| Crystal | Space group | Functional | Result |
|---|---|---|---|
| Li₂HoYTe₄ | P3m1, trigonal | r2SCAN+rVV10 | K_0 33 GPa |
| Mg₉PdSi₁₀P₂₀ | I4̄, tetragonal | DD-r2SCANH with spin-orbit coupling | calculated band-gap energy 1.21 eV |